Simulation summary

compound; symmetry; functional; result
In2B2PSb3; P3m1, no. 156; PET-MAD-S 1.6 (machine-learned potential); "Voigt–Reuss–Hill shear modulus 32.37 GPa; Young's modulus (Voigt–Reuss–Hill average) 83.15 GPa; C11 99.99 GPa; C12 34.01 GPa; C13 41.36 GPa; C33 161.0 GPa"
W2Cu; Fmmm, no. 69; PET-OMAD-S (machine-learned potential); "Voigt–Reuss–Hill shear modulus 76.24 GPa; Young's modulus (Voigt–Reuss–Hill average) 207.0 GPa; Poisson's ratio (Voigt–Reuss–Hill average) 0.357; polycrystalline longitudinal elastic wave velocity vl 4.557 km s⁻¹; polycrystalline transverse sound velocity 2.146 km s⁻¹; Debye temperature from elastic constants 295.4 K"
Y4Te3Se4; C2/m, no. 12; DFT (PBEsol); "Voigt–Reuss–Hill shear modulus 24.86 GPa; Young's modulus (Voigt–Reuss–Hill average) 63.87 GPa; ω_max(Γ) of the simulation cell 206.7 cm^-1; Poisson's ratio (Voigt–Reuss–Hill average) 0.285; polycrystalline longitudinal elastic wave velocity vl 3.861 km s⁻¹; polycrystalline transverse sound velocity 2.118 km s⁻¹"
LaNi2Ga; P6_3/mmc, no. 194; PET-OMat-S (machine-learned potential); "Voigt–Reuss–Hill shear modulus 30.44 GPa; Young's modulus (Voigt–Reuss–Hill average) 81.17 GPa; C11 158.3 GPa; C12 72.74 GPa; C13 48.83 GPa; C33 100.7 GPa"
FrCs3Br4; Cmmm; PET-MAD-S 1.6 (machine-learned potential); "Voigt–Reuss–Hill shear modulus 4.62 GPa; Young's modulus (Voigt–Reuss–Hill average) 11.97 GPa; Poisson's ratio (Voigt–Reuss–Hill average) 0.296; polycrystalline longitudinal elastic wave velocity vl 2.018 km s⁻¹; polycrystalline transverse sound velocity 1.087 km s⁻¹; Debye temperature from elastic constants 98.08 K"
Li2BeSi; F-43m; PET-OMat-S (machine-learned potential); "Voigt–Reuss–Hill shear modulus 52.33 GPa; Young's modulus (Voigt–Reuss–Hill average) 123.8 GPa; C11 118.3 GPa; C12 38.37 GPa; C44 62.66 GPa; Poisson's ratio (Voigt–Reuss–Hill average) 0.183"
Sc4Pd3AuAg4; Imm2, no. 44; SevenNet-l3i5 (machine-learned potential); "Voigt–Reuss–Hill shear modulus 28.36 GPa; Young's modulus (Voigt–Reuss–Hill average) 78.10 GPa; ω_max(Γ) of the simulation cell 214.0 cm^-1; mixing enthalpy with respect to I4mm ScAuAg and I4mm ScPdAg 0.231 meV atom⁻¹; Poisson's ratio (Voigt–Reuss–Hill average) 0.377; polycrystalline longitudinal elastic wave velocity vl 4.113 km s⁻¹"
Pt4I5Br3; P1, no. 1; DFT (PBEsol); "Voigt–Reuss–Hill shear modulus 7.69 GPa; Young's modulus (Voigt–Reuss–Hill average) 18.78 GPa; ω_max(Γ) of the simulation cell 233.8 cm^-1; mixing enthalpy with respect to P21/c PtI2 and P21/c PtBr2 5.548 meV atom⁻¹; Poisson's ratio (Voigt–Reuss–Hill average) 0.221; polycrystalline longitudinal elastic wave velocity vl 1.691 km s⁻¹"